Calculated properties

| crystal | symmetry | case | method | electronic DOS in a window of about ±0.2 eV centered on the Fermi energy [states/eV per atom] | strain energy per atom [meV per atom] | axial stress under uniaxial loading (tensile positive) [GPa] |
|---|---|---|---|---|---|---|
| monoclinic Nb2Se3 | P2_1/m | -2.4% uniaxial deformation along [100] | GFN1-xTB (tight binding) | 0.946 | 3.769 | -2.785 |